Calculated properties

## a-HfO$_{2}$ with an OH site density of 6.7 sites/nm², dimethylbis(methylcyclopentadienyl)hafnium adsorbed on a full inhibitor layer of aniline (bound by aniline + OH* → C6H6N* + H2O; 4.2 per nm²), 1.19 nm² periodic slab model
transition-state theory on optB88-vdW//r²SCAN+rVV10 results
remark: not checked against measurements; crowded by its periodic images; one patch of a glass that a learned potential made; with estimated vibrations
activation energy for molecular desorption from the Arrhenius equation at 250 °C: 0.85 eV
log10 of the first-order rate constant for molecular desorption in s⁻¹ at 150 °C: 8.2
log10 of the first-order rate constant for molecular desorption in s⁻¹ at 250 °C: 10.2
log10 of the first-order rate constant for molecular desorption in s⁻¹ at 350 °C: 11.5